glassy InGaZnO₄, Zn atom (bonded to 4 O; 2.74 Å from the defect) at an O vacancy (charge +2; the missing O was bonded to 1 In and 3 Zn; nearest metals Zn at 2.0 Å, In at 2.2 Å, Zn at 2.4 Å, Zn at 2.7 Å and Zn at 3.3 Å) by LAK on r2SCAN geometries (remark: such values missed their lab check; a learned potential made the glass; includes a lasting rearrangement of the glass) -> quadrupole coupling C_Q of ⁶⁷Zn -17.2 MHz